DFT results

At the r2SCAN+rVV10 level, the Ag2ZrTe3(100) surface (space group No. 12) (Ag-terminated, with Te beneath, from the bulk band edges) shows an E_vac − E_CBM of 4.14 eV.

At the r2SCAN+rVV10 level, RhVTe4 (space group No. 8) shows a computed band gap of 0.00 eV.